First-principles data

r2SCAN on r2SCAN+rVV10 geometries run on Mo(110) slab with a p(2×1) array of O adatoms in threefold-coordinated hollows (½ monolayer), O atom (in C5H7O2; bonded to C, and to 3 Mo of the surface; one of 2 alike) of reacted acetylacetone (enol) (split into C5H7O2 (on Mo) and H (on Mo)), adsorption density 0.89 nm⁻² (remark: other products may be lower) finished: Bader effective charge of oxygen in the ground state = -1.23 e, atoms-in-molecules (AIM) charge on O with the core vacancy present and its charge counted = -0.78 e, ΔN_Bader of the adsorbate (core-hole state minus ground state, overestimates charge transfer) = 0.74
r²SCAN run on amorphous In-Ga-Zn-O (In:Ga:Zn = 4:1:1), O atom (bonded to 3 In and 1 Ga; 3.94 Å from the defect) at interstitial H (charge +1; as a hydroxyl; nearest metals In at 2.7 Å, In at 2.8 Å, In at 2.9 Å, In at 3.0 Å and In at 3.1 Å) (remark: such values missed their lab check; a learned potential made the glass; includes a lasting rearrangement of the glass) finished: oxygen-17 quadrupolar coupling C_Q = 3.50 MHz, electric-field-gradient (EFG) asymmetry η = 0.15
ωB97M-V//ωB97X-D3(BJ) run on V⁻ + NH2 channel in DEA to V(NH2) in the gas phase (remark: not checked against measurements) finished: thermodynamic threshold energy at 0 K = 2.87 eV
r2SCAN+rVV10 run on (2×1)-reconstructed Si0.5Ge0.5(100) surface with each dimer atom terminated by one hydrogen atom, etch step (*Si)2(*SiH)Ge(OH) + H2O(g) → (*Si)2Ge(OH)2 + *SiH2 (H2O breaking the Ge-Si dimer bond), Ge site with initial bond lengths Ge-O 1.81 Å and Ge-Si 2.40, 2.42, 2.46 Å, breaking the 2.46 Å bond, 1.22 nm² cell (remark: one random arrangement of the alloy) finished: new Ge-O bond length in the product = 1.80 Å, new Si-H bond length in the product = 1.48 Å
LAK on r2SCAN geometries run on amorphous In-Ga-Zn-O (In:Ga:Zn = 1:3:2), In atom (bonded to 4 O; to 6 O without the defect; 3.24 Å from the defect) at interstitial H (charge -1; as a hydroxyl; nearest metals Zn at 2.3 Å, Ga at 2.4 Å, Ga at 2.4 Å, In at 2.8 Å and In at 3.2 Å) (remark: such values missed their lab check, which had only other elements; a learned potential made the glass; metals trap two of the electrons, and in HSE06 such forms are almost never as stable as charge +1; includes a lasting rearrangement of the glass) finished: ¹¹⁵In C_Q = -357 MHz
transition-state theory on RPBE with r2SCAN+rVV10's prefactor run on a single Co adatom on Cu(111) with Si in a quarter of its top layer (remark: not checked against measurements; the added element's arrangement is assumed; the prefactor is assumed, and may be tenfold off) finished: exchange frequency per pathway with a surface atom at 25 °C = 1.2 s⁻¹, exchange frequency per pathway with a surface atom at 100 °C = 380 s⁻¹, exchange frequency per pathway with a surface atom at 250 °C = 260000 s⁻¹, exchange frequency per pathway with a surface atom at 400 °C = 9.7e+06 s⁻¹
DD-r2SCAN run on β-Si3N4 (P63/m), Pd at the Si position, net spin moment: 1 μB for charge -3, 0 μB for charge -4 (remark: an unsure charge correction) finished: offset ΔQ of the potential energy curve minima for charge states -3 and -4 = 5.02 amu^½ Å, largest atomic displacement between the -3 and -4 charge states = 0.41 Å
rev-vdW-DF2//r2SCAN+rVV10 run on CH4 adsorbed on amorphous InGaZnO4 with 6.9 OH per nm², coverage 0.86 per nm², intact (remark: not checked against measurements; one small patch, and a learned potential made the glass; the surface is metastable, as it has a lower form) finished: adsorption energy, defined as E(adsorbate/surface) − E(surface) − E(free adsorbate) = -0.23 eV
HSE06 run on wurtzite AlN (P63mc), Be on Al's site (remark: not checked against measurements) finished: ZPL energy for electron capture by the 0 charge state = 4.59 eV, relaxation energy E_rel (electron capture, initial charge 0) = 1.19 eV, ⟨ħω⟩ (e⁻ capture, initial q = 0) = 63 meV, lower bound on the Huang–Rhys factor S for electron capture in charge state 0 = 18.9, classical NMP barrier (e⁻ capture, initial charge state 0) = 2.42 eV, vertical emission energy for radiative electron capture by the 0 state = 3.40 eV
transition-state theory on rev-vdW-DF2//r2SCAN+rVV10 (no better than guessing on published processes) run on bare (001) face of TiSi2 in the C54 structure versus a-SiO2 with an areal OH density of 4.1 nm⁻², initial uptake of tricarbonyl(trimethylenemethane)ruthenium after the inhibitor aniline (100 Pa; a full layer wherever it stays), precursor partial pressure 10 Pa (remark: this method missed its lab check on sticking probabilities; first steps on ideal surfaces, not a film's selectivity; one patch of a glass that a learned potential made; the reference surface relaxed to a lower form; the slab has a lower form; this approach missed its lab check on selectivity; uptake on TiSi2(001) is rough) finished: decimal log of the ratio of uptake rates on TiSi2(001) and on SiO2 at 150 °C = -41.6
LDA run on polar orthorhombic (Pca21) ZrO2 with Ca on 3.12% of the cation sites and Ta on 6.25% of the cation sites, at zero stress, one Zr29Ta2CaO64 SQS realization, spatially uniform switching, roles of polar and spacer layers exchanged (remark: not checked against measurements) finished: relative energy of the reversed state (initial state = 0, dopants not redistributed) = 0.3 meV per formula unit, c-axis spontaneous polarization, half the polarization change on switching = 56.6 μC cm⁻²
r²SCAN run on amorphous In-Zn-O (In:Zn = 1:5) containing one interstitial O2 molecule, charge -1, as a superoxide ion, with O bonded to Zn at 2.03 Å, Zn at 2.16 Å, Zn at 2.33 Å, and O bonded to Zn at 2.08 Å, Zn at 2.37 Å (remark: a learned potential made the glass) finished: O–O bond distance = 1.344 Å, largest harmonic vibrational wavenumber with only the defect atoms free to move = 1061 cm^-1, average Bader charge of those O atoms = -0.46 e
a collision-limit estimate on ωB97M-V//PBE0-D3(BJ) run on gas-phase reaction AlBr3(SMe2) → AlBr3 + Me2S (remark: not checked against measurements) finished: log10 of the upper limit to the high-pressure-limit rate constant (s⁻¹) at 200 °C = 5.0, log10 of the upper limit to the high-pressure-limit rate constant (s⁻¹) at 300 °C = 7.3, log10 of the upper limit to the high-pressure-limit rate constant (s⁻¹) at 400 °C = 8.9
LDA run on wurtzite Zn0.67Mg0.33O doped with In (8.33% of cation sites), charge-compensated by cation vacancies (4.17% of cation sites), 0 GPa, Zn26Mg16In4O48 quasirandom supercell, single configuration, one polar domain (remark: not checked against measurements) finished: e33 = 2.49 C m⁻², e31 = -0.52 C m⁻², e15 = -0.38 C m⁻², e31,f = -2.89 C m⁻²
HSE06 run on polar Pca2₁ HfO2 with cation-site Y and anion-site F fractions of 6.25% and 3.12% respectively, fully relaxed Hf30Y2O62F2 supercell, one special quasi-random structure (remark: not checked against measurements) finished: unit-cell parameter a = 5.264 Å, lattice constant b = 5.052 Å, c = 5.088 Å
ωB97X-V run on gas-phase oxidative addition Ru(chd)(CO)2 + H2O → RuH(chd)(OH)(CO)2, chd: 1,3-cyclohexadiene (remark: a species has a lower, rearranged form) finished: interatomic distance of the former O–H bond in the product = 3.03 Å, O–H Mayer bond order in the product (broken bond) = 0.00, length of the new ruthenium–oxygen bond in the reaction product = 1.96 Å, Mayer bond order of the new Ru-O bond in the product = 0.78, length of the new ruthenium–hydrogen bond in the reaction product = 1.55 Å, Mayer bond order of the new Ru-H bond in the product = 0.92
LDA on r2SCAN+rVV10 geometries run on a shorted capacitor of polar (Pca21) ZrO2 (111) between Si-ended CoSi2(111) electrodes, 6 cation planes thick, fluorite-type CoSi2 strained to fit the film, abrupt single-domain model, polarization counted from cubic fluorite (remark: the same calculation in r2SCAN+rVV10 missed its lab check; includes any change in the interface's bonding) finished: electron barrier change ΔΦn upon polarization switching (away from the electrode minus toward it) = -0.11 eV
transition-state theory on PBE0-D3(BJ) run on gas-phase reaction As(vinyl)3 → AsH(vinyl)2 + C2H2 (remark: not checked against measurements) finished: log10 of the high-pressure-limit unimolecular rate constant k∞ in s⁻¹ at 200 °C = -24.1, log10 of the high-pressure-limit unimolecular rate constant k∞ in s⁻¹ at 300 °C = -17.6, log10 of the high-pressure-limit unimolecular rate constant k∞ in s⁻¹ at 400 °C = -13.1
ωB97X-D3(BJ) run on reaction of MoO2Cl2 with HI to form MoO2ClI and HCl in the gas phase finished: newly formed Mo–I bond distance in product 1 = 2.57 Å, Mo-I Mayer BO (bond formed, product 1) = 1.12, Hirshfeld stockholder charge on the first product's molybdenum atom = 0.82 e, H-Cl distance (new bond, second product) = 1.28 Å, MBO of the newly formed H–Cl bond in product 2 = 0.99
r2SCAN+rVV10 run on tetragonal (P42/nmc) phase of Hf0.5Zr0.5O2 doped with La on 18.8% of cation sites, with 4.69% of the O sites vacant for charge compensation, fully relaxed Hf13Zr13La6O61 supercell, one special quasi-random structure (remark: not checked against measurements; the tetragonal cell is distorted, and is tetragonal only on average; nearer to cubic than to tetragonal) finished: pseudocubic lattice parameter, shortest axis = 5.188 Å, bpc (apc ≤ bpc ≤ cpc) = 5.193 Å, max(apc, bpc, cpc) = 5.204 Å
r2SCAN+rVV10 run on amorphous silicon oxycarbide with 9% C and no H (modelled as Si42C10O64), one Ne atom, at one cell's bottleneck, in a ring of 6 Si, 1 C and 5 O atoms, centred 1.73 Å from the nearest atom of the undisturbed glass, closest contact Ne to O 2.27 Å, at the transition state (remark: the glass is a bond-switching model) finished: largest harmonic wavenumber of the guest species with the host immobilized = 340 cm^-1, 2nd highest harmonic vibrational wavenumber of the guest in the rigid glass = 290 cm^-1
a mean-field microkinetic model on RPBE//rev-vdW-DF2 (worse than guessing on published processes) run on thermal ALD growth of NiAl (Ni(acac)2 → Al(CH3)3 → H2) on NiAl(110) with Al/Ni termination, doses: 10 Pa for 2 s then 100 Pa for 10 s then 100 Pa for 10 s, with 5 s purges, acac: acetylacetonate (remark: this model missed its lab check; the model has no sink for the precursor's carbon, so any that stays limits growth; saturation is unsure, as dense layers rebuild the surface; the cycles deposit an excess of the co-reactant's metal, with solid C favoured; the co-reactant alone keeps depositing its own metal) finished: net per-cycle Al growth at 400 °C = 1.1 atoms/nm², net per-cycle Ni growth at 400 °C = 0.00 atoms/nm²
HSE06 run on diamond cubic Si (Fd-3m), Ga on Si's site next to a vacancy of Si, charge -1, spin 1, about C3v symmetry, nucleus: Si with 4 Si at 2.35 to 2.37 Å, 2.37 Å from the atom with the most spin, mean of 6 alike finished: net unpaired spin inside the atomic Voronoi polyhedron = 0.044 electrons, l = 0 projected spin population in the atom's PAW sphere = 0.002 electrons, p contribution to the site's PAW-sphere spin magnetisation = 0.011 electrons, d-projected spin magnetization within the atom's PAW sphere = 0.003 electrons
CCSD(T)//ωB97X-D3(BJ) run on polar dissociation of an isolated ReOBr molecule to ReO⁺ and Br⁻ by electron impact (remark: not checked against measurements; some of this molecule's thresholds have a large triples correction; a ground state's spin is unsure) finished: thermodynamic threshold energy at 0 K = 9.23 eV